DFT results

monoclinic zirconia, Sn-on-Zr substitution (SnZr), charge state q = 0 by DFT-HSE06 → bond-stretching force constant k between Sn and its 6th closest O atom 0.6 eV/Å², bond-stretching force constant k between Sn and its 7th closest O atom -2.4 eV/Å²